Simulation summary

Compound  Symmetry  Case  Functional  e²qQ/h of ²⁷Al [MHz]  Spin density integrated over the atom's Voronoi cell [electrons]
wurtzite AlN  P63mc  Be on Al's site next to Si on Al's site, charge +1, spin 1/2, about Cs symmetry, nucleus: Al with 4 N at 1.87 to 1.90 Å, 1.89 Å from the atom with the most spin, mean of 2 alike  r2SCAN on HSE06 geometries  4.69  -0.004